According to r²SCAN, Si5Ge6C [P3m1] (+1.5% uniaxial strain along [0001]) has a strain averaged over the two transverse directions of -0.240 %.

At the HSE12s level, TaAu₆Sb [P4/mmm] shows a computed bandgap of 0.00 eV.

At the r²SCAN level, Ir₅Pd [P4/mmm] (cell parameters taken from Pt₅Pd) shows a bulk modulus of 234 GPa.

At the GGA-PBEsol level, NiRh₃Co₄ [P4mm] ([110] axis strained uniaxially by -2.25%) shows an average DOS within approximately ±0.2 eV of the Fermi level of 1.442 states/eV per atom, a spin polarization near EF of -21.31 %, a largest atomic spin magnetic moment of 1.658 μ_B, a strain energy per atom of 4.491 meV atom⁻¹ and a tension-positive uniaxial stress of -5.325 GPa.

According to r²SCAN, Mg2CuAlS4 [I-42m] has a GH of 26.75 GPa, an E_VRH of 71.35 GPa, an elastic stiffness c11 of 90.92 GPa, an elastic stiffness c12 of 60.07 GPa and an elastic stiffness c13 of 60.86 GPa.

At the PET-OMat-S (machine-learned potential) level, Co₂SiGe [P2₁] shows a ΔEf of -0.38 eV per atom.

According to GGA-PBEsol, Mg2Sb2O7 [C2/m] has an average electronic part of the relative permittivity of 3.540 and a static refractive index n(0) averaged over directions of 1.881.

According to r²SCAN, K₂PbCd₂Te₄ [C2/m] ([100] axis strained uniaxially by -2%) has a strain energy per atom of 1.947 meV atom⁻¹ and a tension-positive uniaxial stress of -0.808 GPa.